Computed values

[r²SCAN] Y6RuAg5 (space group Cmmm): DOS at the Fermi level = 0.73 per eV per atom
[r²SCAN] Au1 Ba2 Ga3 Sn4 (space group P-4m2): mean atomic volume = 27.0 A^3/atom
[r2SCAN+U+rVV10] Ba2CoBr6 (space group P21/c): VB1–VB2 splitting in the spin channel of the VBM = 0.11 eV
[r²SCAN] Ir1 Sr2 (space group C2/m): ΔEf = -0.16 eV per atom
[r²SCAN] U3Pd20Si6 (space group Fm-3m): first-neighbor distance r(Pd–Si) = 2.42 Å, first-neighbor distance r(U–Pd) = 2.86 Å
[HSE] Ag1 F1 O2 Sr2 (space group R-3m): theoretical energy gap = 3.87 eV
[r2SCAN+rVV10] Cl4 Sc1 Tl1 (space group P2/c): thallium electric field gradient (Vzz) = 7.27 ×10²¹ V/m², Tl quadrupolar asymmetry parameter ηQ = 0.19, scandium electric field gradient (Vzz) = 0.65 ×10²¹ V/m², Sc quadrupolar asymmetry parameter ηQ = 0.15, absolute value of eQV_zz/h at the scandium nucleus = 3.45 MHz, highest-frequency Sc NQR line = 0.738 MHz
[r²SCAN] Au1 P1 Sb2 (space group Cm): width of the hyperbolic region = 0.00 eV, ⟨ε2^inter⟩ (800–2500 nm) = 43